Calculated properties

With rev-vdW-DF2//r2SCAN+rVV10, we obtain for the reaction Si3H8(g) + H* → SiH3* + Si2H6(g) (exchange with a surface group; the molecule's Si atom gives one of its own H atoms to the leaving group, and takes the surface's) at a surface Si atom on H-covered Si(001)-2×1 (2.36 nm² cell) (remark: not checked against measurements) an E_ads before reaction (negative = bound) of -0.45 eV, a ΔE_rxn from the separated reactants to the separated products of -0.26 eV, a pre-desorption reaction energy, from separated reactants to adsorbed products of -0.53 eV and an E_des (product) of 0.27 eV.